- the reaction CH3CH2CH3* → CH3CHCH3* + H* on Si-terminated C54-TiSi2(111): optB88-vdW//rev-vdW-DF2 (remark: not checked against measurements) reaction energy (each species adsorbed separately) 0.19 eV
- cleavage of the Si–Si bond in the Si cluster model Si(OH)₃-SiH₃ by HF in water, 2 additional explicit water molecules, 1 M etchant, associative mechanism: r2SCAN-D4/SMD//B3LYP-D4 (remark: this method missed its lab check; the change with temperature is unreliable) log10 of the Eyring rate per bond in s⁻¹ (80 °C, 1 mol/L of etchant) 0.0
- single Ru adatom on W(110) with 0.25 ML Au substituted into the top layer: transition-state theory on r2SCAN+rVV10 (remark: not checked against measurements; the adatom is metastable, as it's lower once it enters or rearranges the surface; the added element's arrangement is assumed; the prefactor is assumed, and may be tenfold off) rate per path of exchange with a surface atom (25 °C) 0.0017 s⁻¹, rate per path of exchange with a surface atom (100 °C) 1.9 s⁻¹, rate per path of exchange with a surface atom (250 °C) 6000 s⁻¹, rate per path of exchange with a surface atom (400 °C) 520000 s⁻¹
- gaseous [Hf(NMe2)4]2: PBE0-D3(BJ) shortest Hf-N distance (centre to ligand) 2.050 Å, longest Hf-N distance (centre to ligand) 2.407 Å, intrinsic atomic orbital charge on the central Hf 1.37 e, Bader charge on the central Hf 2.49 e, distance between the two central atoms 3.561 Å